WC run on Co₃Ti, slab model of the (0001) surface, roughly 8 Å in thickness, outermost Ti sites occupied by Ta finished: density of states within about 0.2 eV of the Fermi level = 0.941 states/eV per atom, spin polarisation near the Fermi level = -53.90 %, largest spin moment on one atom = 1.165 μB
r2SCAN+D3(BJ) run on cubic InCaF₆ [Fm-3m, cubic], (001) facet, slab thickness = 17.2 Å finished: density of states within about 0.2 eV of the Fermi level = 2.000 states/eV per atom
r2SCAN+rVV10 run on ScHfRuCo [F-43m], (110) surface, 8.9 Å film finished: density of states within about 0.2 eV of the Fermi level = 0.725 states/eV per atom
r2SCAN+SOC run on Pd5Ag3 [Fmmm], (110) surface, 11.4 Å film finished: density of states within about 0.2 eV of the Fermi level = 0.734 states/eV per atom
HSE06 run on V3Au2 [I4/mmm], (110) surface, 6.5 Å film finished: density of states within about 0.2 eV of the Fermi level = 0.428 states/eV per atom
MS-B86bl run on orthorhombic Al₃Ir [Cmcm, orthorhombic], (001) facet, slab thickness = 8.4 Å finished: density of states within about 0.2 eV of the Fermi level = 0.377 states/eV per atom
r²SCAN run on orthorhombic ZrSb [Cmcm, orthorhombic], (010) facet, slab thickness = 15.6 Å finished: density of states within about 0.2 eV of the Fermi level = 0.658 states/eV per atom
HSE12 run on trigonal Al₂AgAu₂Mg [P-3m1, trigonal] finished: density of states within about 0.2 eV of the Fermi level = 0.197 states/eV per atom
r²SCAN run on Ag2Te2S [C2/m], (010) surface, 8.5 Å film finished: density of states within about 0.2 eV of the Fermi level = 0.395 states/eV per atom
MVS run on orthorhombic CoB [Pnma, orthorhombic] finished: density of states within about 0.2 eV of the Fermi level = 0.196 states/eV per atom
r²SCAN run on trigonal Bi₂NiAu [P-3m1, trigonal] finished: density of states within about 0.2 eV of the Fermi level = 0.448 states/eV per atom, mean Fermi velocity = 6.418 10⁵ m/s
PBEsol run on IrLa₂Ge, slab model of the (100) surface, about 11 Å thick, orientation given in the ordered crystal's axes, with scandium in place of the outermost lanthanum finished: density of states within about 0.2 eV of the Fermi level = 1.097 states/eV per atom
r²SCAN run on orthorhombic Ga₂CaSr₂Ge₂ [Immm, orthorhombic], (010) facet, slab thickness = 6.9 Å (remark: doubtful) finished: density of states within about 0.2 eV of the Fermi level = 0.572 states/eV per atom
PBEsol run on orthorhombic NiW₂B₂ [Immm, orthorhombic] finished: density of states within about 0.2 eV of the Fermi level = 0.304 states/eV per atom
r²SCAN run on hexagonal CuSc₃Mg₃Ge₂ [P-62m, hexagonal], (10-10) facet, slab thickness = 12.1 Å finished: density of states within about 0.2 eV of the Fermi level = 0.484 states/eV per atom
HISS run on Y2IrSi2 [C2/m], (010) surface, 6.3 Å film finished: density of states within about 0.2 eV of the Fermi level = 0.518 states/eV per atom
WC run on CaFeNiSi2 [I-4m2], (100) surface, 5.8 Å film finished: density of states within about 0.2 eV of the Fermi level = 0.660 states/eV per atom, spin polarisation near the Fermi level = -23.27 %, largest spin moment on one atom = 2.023 μB
BLYP run on orthorhombic GaIrGe₂ [Cmcm, orthorhombic] finished: density of states within about 0.2 eV of the Fermi level = 0.212 states/eV per atom
PBEsol run on tetragonal PdFeNb₂ [P4/mmm, tetragonal], (110) facet, slab thickness = 6.0 Å finished: density of states within about 0.2 eV of the Fermi level = 0.990 states/eV per atom
r²SCAN run on Sc5CN4 [I4/m] finished: density of states within about 0.2 eV of the Fermi level = 0.287 states/eV per atom
r²SCAN run on tetragonal BiCu₂Sc₂ [P4/mbm, tetragonal], (101) facet, slab thickness = 5.0 Å finished: density of states within about 0.2 eV of the Fermi level = 0.873 states/eV per atom
HSE06 run on La3RhAl3Ge2 [P-62m], (10-10) surface, 18.7 Å film finished: density of states within about 0.2 eV of the Fermi level = 0.353 states/eV per atom
r²SCAN run on Rh8Pt, (110) film, about 11 Å thick ({100} on the underlying cubic axes), with Co for the outermost Rh finished: density of states within about 0.2 eV of the Fermi level = 0.971 states/eV per atom, spin polarisation near the Fermi level = -24.74 %, largest spin moment on one atom = 2.255 μB
HSE06 run on hexagonal ZnV₂N [P6₃/mmc, hexagonal] finished: density of states within about 0.2 eV of the Fermi level = 0.484 states/eV per atom